DFT results

With SevenNet-0 (machine-learned potential), we obtain for tetragonal BaAu$_3$Si (space group P4/nmm, no. 129) a Hill-averaged shear modulus G$_H$ of 15.95 GPa, a Young's modulus (Voigt–Reuss–Hill average) of 44.12 GPa, a single-crystal elastic constant C11 of 67.59 GPa, a single-crystal elastic constant C12 of 50.10 GPa, a single-crystal elastic constant C13 of 62.99 GPa and a single-crystal elastic constant C33 of 115.7 GPa. Calculations on orthorhombic Ag$_9$Au (space group Pmmm, no. 47) with hybrid DFT (HSE06) (remark: doubtful: the k-mesh, or the interpolation on it, may be too coarse) yield an electronic DOS in a window of about ±0.2 eV centered on the Fermi energy of 0.231 states/eV per atom. With GFN1-xTB (tight binding), we obtain for GeSi13 (space group Cm) (at 0.5 GPa) a mean atomic volume of 22.0 Å3/atom. Calculations on rhombohedral LiFeHfTiO$_6$ (space group R3, no. 146) with DFT (r2SCAN) yield a calculated energy gap of 1.96 eV. Calculations on cubic MoCr$_4$Al (space group F$\bar{4}$3m, no. 216) (uniaxial [110] strain of +0.75%) with DFT (PBEsol) yield a mean atomic volume of 12.5 Å3/atom. With DFT (PBEsol), we obtain for Ti$_2$AlN MAX phase ((11$\bar{2}$0) biaxial strain, ε = -1.5%) a mean atomic volume of 12.6 Å3/atom. With PET-OMat-S (machine-learned potential), we obtain for tetragonal ordered Hf$_{0.5}$Ti$_{1.5}$P (space group I4mm, no. 107) a heat of formation of -1.08 eV atom⁻¹. Experiment gives unstrained AlAs (zincblende, F-43m) a static permittivity of 10. With DFT (PBEsol), we obtain for wurtzite AlAs (space group P63mc) (-1% uniaxial strain along [0001]) a static ε$_r$ of 11.5. Calculations on monoclinic C$_2$H$_5$F$_6$N$_2$As (space group P2$_1$/c, no. 14) with rVV10 yield a lowest zone-center optical phonon frequency (negative if imaginary) of 33.88 cm-1. Calculations on Ba2TcS4 (space group I4/mmm) with SevenNet-l3i5 (machine-learned potential) yield a compression modulus of 54 GPa. With hybrid DFT (HSE06), we obtain for hexagonal H$_4$NiNBr$_3$ (space group P6$_3$, no. 173) a calculated energy gap of 3.36 eV. Calculations on rhombohedral SnSi$_6$C$_2$Ge$_5$ (space group R3m, no. 160) (pressurized to 1.5 GPa) with PET-OMAD-S (machine-learned potential) yield a mean atomic volume of 18.4 Å3/atom. Calculations on inverse Heusler Mn$_2$CoGe (space group F$\bar{4}$3m, no. 216) ((001) biaxial strain, ε = -1.5%) with DFT (PBEsol) yield a calculated density of 8.978 g cm⁻³, a mean distance to the closest neighbouring atom of 2.439 angstrom, a d$_{min}$(Co–first shell) of 2.439 angstrom, a d$_{max}$ from Co to its first coordination shell of 2.439 angstrom and a lattice strain perpendicular to the (001) planes of 2.170 %. With PET-OMat-S (machine-learned potential), we obtain for orthorhombic Pt$_3$PdNi$_4$ (space group Pmm2, no. 25) a mean atomic volume of 13.3 Å3/atom. Calculations on cubic TiTaMoCo (space group F$\bar{4}$3m, no. 216) with hybrid DFT (HSE06) yield a mean atomic volume of 14.7 Å3/atom. With hybrid DFT (HSE06), we obtain for cubic TiTaNbCo (space group F$\bar{4}$3m, no. 216) (remark: doubtful: a missing or small moment may come from starting with too little spin, or none) a mean atomic volume of 15.2 Å3/atom. Calculations on rhombohedral SnSc$_6$Te$_{10}$ (space group R$\bar{3}$m, no. 166) ((0001) biaxial strain, ε = -1.5%) with rVV10 yield a mean atomic volume of 30.5 Å3/atom. With DFT (r2SCAN), we obtain for trigonal MgZn$_5$Se$_2$Te$_4$ (space group P3m1, no. 156) a mean atomic volume of 27.4 Å3/atom. Calculations on rhombohedral Be$_2$Zn$_3$Te$_5$ (space group R3m, no. 160) with hybrid DFT (HSE06) (remark: doubtful: it includes the strain energy of another functional's geometry) yield a heat of formation of -0.53 eV atom⁻¹. With PBEsol+DMFT, we obtain for orthorhombic Y$_3$Fe$_3$Sn (space group Cmcm, no. 63) a largest long-lived d-shell local moment in the paramagnetic state of 0.715 μ_B, a maximum instantaneous local moment of a d shell of 1.914 μ_B and a quasiparticle mass enhancement 1/Z of 1.707. With hybrid DFT (HSE06), we obtain for monoclinic Sr$_3$WS$_6$ (space group C2/m, no. 12) an onset energy of strong light absorption (abs. coeff. 10/μm) of 1.437 eV, a spectral reflectance at 589 nm of 43.07 %, a refractive index at a wavelength of 589 nm of 2.820, an extinction coefficient k at 589 nm of 2.285, a refractive index at a wavelength of 193 nm of 2.303 and an extinction coefficient k at 193 nm of 1.239. With WC, we obtain for KBa2O6I (space group R-3) a heat of formation of -1.85 eV atom⁻¹. Calculations on orthorhombic La$_3$NbO$_7$ (space group Pnma, no. 62) ((100) biaxial strain, ε = -2.4%) with hybrid DFT (HSE06) (remark: doubtful) yield an average electron effective mass of 1.70 m_0. Calculations on Mg12Ag2AlGa (space group Cmmm) (+1% biaxial strain in the (001) plane, other dimensions held) with mBEEF yield an electronic DOS in a window of about ±0.4 eV centered on the Fermi energy of 0.374 states/eV per atom.